Simulation summary

The reaction InMe3 → InMe2* + Me* (dissociative adsorption) on W(110), with half a layer of O in threefold hollows (2×1) (1.13 nm² cell) was studied in r²SCAN+rVV10, where its TS bond length of the In–C bond that is cleaved equals 2.23 Å and its lower bound on the size of the imaginary frequency along the reaction coordinate at the TS equals 28 1/cm.